Compound  Symmetry  Functional  Energy of the lowest direct exciton by G0W0 and the Bethe-Salpeter equation [eV]  Calculated binding energy of the exciton that the optical gap counts [eV]
LiPbBr3  R3c  G0W0 with the Bethe-Salpeter equation (from r²SCAN)  4.64  0.65